First-principles data

## scandium titanium oxide Sc4TiO4 [I4/m, No. 87]
HSE06 results
remark: doubtful: it includes the strain energy of another functional's geometry
formation enthalpy: -2.6 eV per atom

## tantalum niobium antimonide TaNb2Sb3 [Imm2, No. 44]
r2SCAN results
formation enthalpy: -0.1 eV per atom

## intermetallic WPt2 [I4/mmm, No. 139]
r2SCAN-L results
formation enthalpy: -0.2 eV per atom

## sodium cadmium arsenide NaCdAs [P-6m2, No. 187]
HSE06 results
remark: doubtful: it includes the strain energy of another functional's geometry
formation enthalpy: -0.3 eV per atom

## Hf3MnP4 [P3m1]
PBEsol results
formation enthalpy: -1.1 eV per atom

## indium gallium aluminum arsenide In3GaAlAs5 [R3m, No. 160]
vdW-DF3-opt2 results
formation enthalpy: -0.2 eV per atom

## Al6BGaN8 [P-4m2, No. 115]
PET-OMat-S (machine-learned potential) results
formation enthalpy: -1.2 eV per atom

## intermetallic ZnTiPt6 [P4/mmm, No. 123]
HSE06 results
formation enthalpy: -0.8 eV per atom

## titanium tantalum silver carbide TiTaAgC [R3m, No. 160]
PET-MAD-S 1.6 (machine-learned potential) results
formation enthalpy: -0.5 eV per atom

## thallium copper hafnium selenide TlCuHfSe3 [Cmcm, No. 63]
r2SCAN-L results
remark: doubtful: it includes the strain energy of another functional's geometry
formation enthalpy: -0.9 eV per atom

## niobium nickel silicide Nb2NiSi2 [Immm, No. 71]
optPBE-vdW results
formation enthalpy: -0.6 eV per atom

## intermetallic W2IrRh [Cmmm, No. 65]
rSCAN results
remark: doubtful: it includes the strain energy of another functional's geometry
formation enthalpy: -0.2 eV per atom

## rubidium yttrium thallium sulfide RbY2TlS4 [P-6m2, No. 187]
PET-OMAD-S (machine-learned potential) results
formation enthalpy: -1.7 eV per atom

## VPb2Cl6 [C2/m]
r2SCAN results
remark: doubtful: it includes the strain energy of another functional's geometry
formation enthalpy: -1.5 eV per atom

## wurtzite CdO, B4-type starting model
WC results
formation enthalpy: -1.0 eV per atom
experiment: CdO (Fm-3m): formation enthalpy = -254.6 kJ/mol, or -1.319 eV/atom (298 K)

## molybdenum carbide Mo3C2 [C2/m, No. 12]
r2SCAN results
formation enthalpy: -0.1 eV per atom
experiment: Mo3C2 (phase not stated): formation enthalpy = -64 kJ/mol

## Ga4In2S3Se2Te [Cm, No. 8]
rev-vdW-DF2 results
remark: doubtful: it includes the strain energy of another functional's geometry
formation enthalpy: -0.5 eV per atom

## CsPb2F5 [I4/mmm]
PBEsol results
formation enthalpy: -2.4 eV per atom

## B2 RuV
TM results
formation enthalpy: -0.2 eV per atom

## potassium gold antimonide K5AuSb2 [R-3m, No. 166]
HSE06 results
formation enthalpy: -0.5 eV per atom

## P3SbSiSnZn2 [P1, No. 1]
r2SCAN results
formation enthalpy: -0.2 eV per atom

## LaAg3AuIn [R3m]
PBEsol results
formation enthalpy: -0.4 eV per atom

## intermetallic Ca2RhNi2 [Immm, No. 71]
TM results
remark: doubtful: it includes the strain energy of another functional's geometry
formation enthalpy: -0.1 eV per atom

## intermetallic SrCaPt3Zn [R3m, No. 160]
PBEsol+SOC results
remark: doubtful: it includes the strain energy of another functional's geometry
formation enthalpy: -0.8 eV per atom

## intermetallic NbVPt2 [P4/mmm, No. 123]
MS-B86bl results
formation enthalpy: -0.7 eV per atom

## magnesium cadmium zinc oxide MgCdZnO3 [P3m1, No. 156]
r2SCAN results
formation enthalpy: -1.9 eV per atom

## CdHgMg2Te5Zn [Cm, No. 8]
r2SCAN results
formation enthalpy: -0.7 eV per atom

## intermetallic Sr2PdIn3 [Cm, No. 8]
r2SCAN+SOC results
formation enthalpy: -0.7 eV per atom

## zirconium palladium oxide ZrPd2O6 [P-31m, No. 162]
r2SCAN results
formation enthalpy: -1.5 eV per atom

## Si4Ta3Te4Zr [I4mm, No. 107]
r2SCAN+D3(BJ) results
formation enthalpy: -0.6 eV per atom

## zirconium titanium lead sulfide ZrTiPbS2 [Cmcm, No. 63]
LDA results
formation enthalpy: -1.0 eV per atom

## Sr2RuZnO6 [I4/m]
MACE-MPA-0 (machine-learned potential) results
formation enthalpy: -2.0 eV per atom